Computed values

diarsenic trioxide (Fdd2), freestanding sheet, N = 2 layers by PBE+D2 → cleavage energy 0.2 J/m^2
Cu2STe (P4mm), freestanding sheet, N = 2 layers by PBE+D3(BJ) → cleavage energy 0.9 J/m^2
LaBiO2I2 (P4mm), freestanding sheet, 1L by r2SCAN+rVV10 → cleavage energy 0.3 J/m^2
indium(II) sulfide (P-6m2), freestanding sheet, 1L by PBE+D3(BJ) → cleavage energy 0.3 J/m^2